First-principles data

formula & space group & system & method & remark & e²qQ/h for ¹⁷O [MHz] & spin-up minus spin-down electron count in the atom's Voronoi cell [electrons] \\
\hline
α-quartz silicon dioxide & P3$_2$21 & substitutional B on the Si site (B$_{Si}$), charge +1, spin 1, about C2 symmetry, nucleus: O with 2 Si at 1.59 to 1.63 Å, 2.61 Å from the atom with the most spin, mean of 2 alike & r2SCAN on HSE06 geometries & a lower, rearranged state exists; HSE06, which gave the structure, may spread the hole too far & -5.07 & 0.066 \\